Calculated properties

Calculations on ScTe₂ (space group Immm, No. 71) with r2SCAN+rVV10 yield a B0 of 55 GPa. With r2SCAN, we obtain for Hf2Ti6N8Te (space group Cmmm) a formation energy per atom of -1.77 eV per atom. Calculations on Ni₅Pt₃O₁₂ (space group R3̄, No. 148) with r2SCAN yield a magnetization M of 0.00 μB/atom. Calculations on Li₁₀RhIrPd₈In₁₂ (space group F4̄3m, No. 216) with r2SCAN+rVV10 yield a shear modulus of 31 GPa and an E-modulus of 85 GPa.